First-principles data

With r²SCAN, we obtain for a vacancy of Hf next to a vacancy of O in monoclinic HfO2 [P21/c] (charge -2, on the O site with 3 Hf at 2.04 to 2.14 Å) (remark: such values missed their lab check, which had only other elements; the frozen core may make Hf's shifts 10 to 20% too large) an initial-state Hf 4f binding-energy shift from the perfect crystal (one atom 2.7 Å from the defect's centre) of -0.47 eV, an initial-state Hf 4f binding-energy shift from the perfect crystal (one atom 3.1 Å from the defect's centre) of -0.05 eV, an initial-state Hf 4f binding-energy shift from the perfect crystal (mean over 2 atoms 3.7 Å from the defect's centre) of -0.79 eV and an initial-state Hf 4f binding-energy shift from the perfect crystal (one atom 4.3 Å from the defect's centre) of -0.63 eV.